DFT results

Calculations on an Ga3-coordinated Se that takes the place of an N dangling-bond atom near the interface of Si3N4 deposited on polar-face GaN (1.1 Å inside GaN from interface 2, Si3N4/GaN on the (000-1) N face) with HISS (remark: one site in one model; not checked against measurements) yield a passivation reaction energy (negative if exothermic) exchanging atoms with trigonal Se and N2 molecules (Fermi level at mid-gap of GaN) of -1.36 eV.